| Crystal | Case | Functional | Remark | log10 of the uptake rate ratio, surface-oxidized Cu versus SiOCH, 250 °C | log10 of the uptake rate ratio, surface-oxidized Cu versus SiOCH, 350 °C |
|---|---|---|---|---|---|
| Cu2O(100) (native Cu oxide model, 5.6 bridging OH/nm²) vs. methylated a-SiO2 (SiOCH model, 2.8 Si-CH3/nm² and 1.4 OH/nm²) | initial uptake of bis(ethylcyclopentadienyl)ruthenium after the inhibitor ethanol (100 Pa; a layer with a one-molecule gap in each cell wherever it stays), p_precursor = 10 Pa | transition-state theory on optB88-vdW//r2SCAN+rVV10 (no better than guessing on published processes) | r2SCAN+rVV10 missed its lab check on sticking probabilities; first steps on ideal surfaces, not a film's selectivity; one patch of a glass that a learned potential made; the slab may have a lower form; this approach missed its lab check on selectivity; uptake on SiOCH is rough; uptake on oxidised Cu is rough | 0.7 | -0.1 |